We ran r2SCAN with half a core hole on an O atom (neighbours Ga at 1.87 Å (which has 4 O), Zn at 2.00 Å (4 O), In at 2.04 Å (4 O); 2.48 Å from the defect) at an O vacancy (charge +2; the missing O was bonded to 1 In, 1 Ga and 1 Zn; nearest metals In at 2.2 Å, Ga at 2.3 Å, Zn at 2.4 Å, Zn at 3.2 Å and Zn at 3.3 Å) in amorphous mixed oxide of indium, gallium and zinc in the atomic proportions 1:1:2 (remark: such values missed their lab check; a learned potential made the glass) and found that its shift of the onset of the O K-edge absorption (relative to the same atom without the defect) is -1.12 eV and its shift of the centroid of the O K-edge absorption (relative to the same atom without the defect) is -0.31 eV.

When the reaction Si-H* + WF6 → Si-WF5* + HF (ligand exchange on a hydrogen-ended surface) on H-terminated 4H-SiC(0001) with one H per surface Si (slab area 0.98 nm² per cell) is calculated with r2SCAN+rVV10 (remark: on the hexagonally stacked one of this polytype's two terraces), the length of the new W-Si bond in the product is 2.80 Å.

We ran PBEsol on r2SCAN+rVV10 geometries on an isolated slab with 6 metal-atom layers built from bulk antipolar Pbca ZrO2 in the (001) orientation (indexed to 10.1 Å × 5.3 Å × 5.1 Å, uncovered surfaces, 1 Si for Zr per 53 Å² of cell area, dopants in the subsurface cation layer) (remark: not checked against measurements) and found that its solution energy (taking up α-cristobalite and giving off monoclinic ZrO2) is 0.645 eV per Si and its change on doping in the vacuum-level step (face near the dopants minus far face) is 0.90 eV.

When N2O* → NO* + N* on Ru(0001) precovered with 0.6 cymene nm⁻² (1.59 nm² cell, cymene: p-cymene) is calculated with optB88-vdW//rev-vdW-DF2 (remark: not checked against measurements), the reaction energy (each species adsorbed separately) is -2.25 eV.

We ran harmonic transition-state theory on rev-vdW-DF2 on Al(CH3)ClI* → AlClI* + CH3* on D0₂₃ ZrAl3(110) (Al-terminated) (remark: this method missed its lab check on barriers) and found that its log10 of the forward rate constant in s⁻¹ (200 °C) is 9.7, its log10 of the forward rate constant in s⁻¹ (300 °C) is 10.2, its log10 of the forward rate constant in s⁻¹ (400 °C) is 10.5, its log10 of the backward rate constant in s⁻¹ (300 °C, per site at unit coverages) is 11.5 and its log10 of the reaction probability per collision from the gas (300 °C) is 0.0.

When thermal-mode ALD of Ni2Al3, step 1 NiCl2, step 2 Al(CH3)2Cl, step 3 H2, on the Al-terminated Ni2Al3(10-11) growth surface (doses: 10 Pa for 2 s then 100 Pa for 10 s then 100 Pa for 10 s, with 5 s purges) is calculated with a mean-field microkinetic model on r2SCAN+rVV10//rev-vdW-DF2 (worse than guessing on published processes) (remark: this model missed its lab check; growth may be false or begin too cold, as the functionals may put it too far downhill; growth from the precursor alone may be false; no growth of Ni2Al3), the net Al growth per cycle (100 °C) is 0.00 atoms/nm² and the net Ni growth per cycle (100 °C) is 0.00 atoms/nm².

We ran HSEsol on Ca on Ga's site next to Fe on Ga's site in wurtzite GaN (space group P63mc) (in its lowest form at each charge) (remark: not checked against measurements) and found that its lowest principal value of the elastic dipole (positive if it expands the crystal) (charge -1, Fermi level at the valence band top) is 13.6 eV, its middle principal value of the elastic dipole (positive if it expands the crystal) (charge -1, Fermi level at the valence band top) is 15.6 eV and its highest principal value of the elastic dipole (positive if it expands the crystal) (charge -1, Fermi level at the valence band top) is 16.1 eV.

We ran optB86b-vdW on r2SCAN geometries on Pt migration by the vacancy mechanism in HfC (space group Fm-3m) (on Hf's site, paired with a vacancy of Hf) (remark: not checked against measurements; an upper bound; activation energies built on it missed their lab check) and found that its migration barrier (in all three dimensions) is 5.73 eV and its top of the highest hop in which the guest moves (above the lowest guest-vacancy pair) is 4.12 eV.

When substitutional tantalum on the tin site next to substitutional zinc on the tin site in rutile SnO2 (charge 0, spin 1/2, about Cs symmetry, nucleus: Zn with 5 O at 2.01 to 2.27 Å, part of the defect, 2.27 Å from the atom with the most spin) is calculated with PBEsol on HSE06 geometries (remark: the isotropic part lacks core polarization), the isotropic ⁶⁷Zn hyperfine coupling a is -7.09 MHz and the axial ⁶⁷Zn hyperfine coupling b (A∥ = a + 2b) is -0.10 MHz.

When a freestanding Hf0.5Zr0.5O2 membrane with (011) faces and 8 cation layers, derived from the monoclinic P21/c polymorph (3 NH3 adsorbed on each side of the slab per 38 Å² cell, alternating Hf and Zr cation planes) is calculated with r2SCAN+rVV10 (remark: the same calculation in HSE06 missed its lab check; sensitive to the arrangement of H; the k-mesh can miss a band edge), the ionisation energy (from the bulk band edge, face with the higher vacuum level) is 4.45 eV and the ionisation energy (from the bulk band edge, face with the lower vacuum level) is 4.39 eV.

When an O atom (bonded to 2 Ga and 1 Zn; 2.68 Å from the defect) at interstitial H (charge -1; as H on metal; nearest metals Ga at 1.6 Å, Zn at 2.1 Å, Ga at 2.9 Å, Zn at 3.0 Å and Zn at 3.3 Å) in a-GaZnO (Ga:Zn = 1:1) is calculated with LAK on r2SCAN geometries (remark: such values missed their lab check; a learned potential made the glass; usually not the lowest form at this charge), the quadrupole coupling C_Q of ¹⁷O is 5.98 MHz.

When a regular Ge-Ge bond with added NH near the interface of nitrided GeO2 on Ge(001) (1.1 Å from interface 2 on the Ge side) is calculated with HSE06 (remark: one site in one model; one charge is only metastable; a lower structure may be missing; the defect moves or rebonds away from this site; a nearby site is lower; a lower state of another sort isn't counted; this method missed its lab check), the transition level above valence band of Ge (+1/0) is -1.04 eV.